## Ga dangling bond with two As and one O back-bond near the Al₂O₃/cation-terminated In₀.₅Ga₀.₅As(001) interface, 0.5 Å into the In0.5Ga0.5As from interface 1, the upper cation-terminated (001) face of In0.5Ga0.5As against Al2O3, total charge 0, reaction: among the atoms of Ga-H + HCl, a step that breaks Cl-H and forms In-Cl, Al-O and H-H
RPBE results
remark: one path at one site in one model; the H2 is bound to the site; the products have a lower arrangement; not checked against measurements
ΔE of the final state (reference: passivated site alone at q = 0 and free HCl): 0.67 eV